First-principles data

According to r2SCAN+rVV10, Sn4S6TeSe (space group Pm, monoclinic) (remark: doubtful: it includes the strain energy of another functional's geometry) has a formation energy of -0.49 eV/atom.